| compound | space group | case | theory | remark | substitution energy E$_{sub}$ [eV] |
|---|---|---|---|---|---|
| Rb$_{2}$TeO$_{4}$ | I4/mmm | point defect $\mathrm{F_{O}}$ (next to 2 Te), site fraction 1/20 | HSE06 | doubtful: the cell isn't fully relaxed | -0.71 |
| La$_{2}$Pd$_{4}$ZnAl$_{3}$ | C222 | point defect $\mathrm{Ba_{La}}$, site fraction 1/8 | PBEsol | - | 0.95 |
| Nb$_{2}$C | Pnma | point defect $\mathrm{Ge_{C}}$, site fraction 1/8 | rev-vdW-DF2 | doubtful: it includes the strain energy of another functional's geometry | 3.85 |
| pyrochlore Y$_{2}$Ir$_{2}$O$_{7}$ | - | point defect $\mathrm{Se_{O}}$ (next to 2 Ir), site fraction 1/28 | r2SCAN | - | 4.67 |
| Y$_{4}$SiGeS$_{2}$ | I$\bar{4}$m2 | point defect $\mathrm{P_{Ge}}$, site fraction 1/4 | SOGGA | doubtful: it includes the strain energy of another functional's geometry | -1.75 |
| MoPt$_{2}$Si$_{3}$ | Pmc2$_{1}$ | point defect $\mathrm{Co_{Pt}}$ (10-fold site), site fraction 1/8 | SCAN+rVV10 | doubtful: it includes the strain energy of another functional's geometry | 0.81 |
| SrPd$_{3}$P | C2/m | point defect $\mathrm{Cd_{Pd}}$ (12-fold site), site fraction 1/18 | r2SCAN-L | doubtful: it includes the strain energy of another functional's geometry | 0.69 |
| BaZnSn | P6$_{3}$/mmc | point defect $\mathrm{Ga_{Zn}}$, site fraction 1/8 | PET-OMAD-S (machine-learned potential) | - | -0.24 |